Compound & Case & Theory & Remark & Result \\
\hline
unpassivated Ge(100) reconstructed into asymmetric dimers with p(2×2) periodicity & band of the rock of CH3 bonded to N (mixed with the antisymmetric N-C stretch of CH3 bonded to N; the 3rd highest in wavenumber of 3 such; 7 modes per cell) at the reacting site after the step Hf(NMe2)4 → Hf(NMe2)3* + NMe2*, A_cell = 1.3 nm² & rev-vdW-DF2 & not checked against measurements; the product may have lower forms & per-cell infrared absorption intensity for light polarized normal to the surface 2.1 km/mol \\
α-cristobalite SiO2(101) with 4.9 single silanols per nm² & band of the torsion of OH bonded to Si (one mode per cell) at the reacting site before the step Hf-O-H* + TiCl4 → Hf-O-TiCl3* + HCl (earlier: HfCl4 binds at O-H and loses Cl as HCl, then H2O replaces the grafted group's Cl with OH, releasing HCl (three times)), 1.6 nm² cell & DFT-PBEsol & not checked against measurements; rough, from few k-points & total in-plane IR intensity per cell (both components added) 87 km/mol \\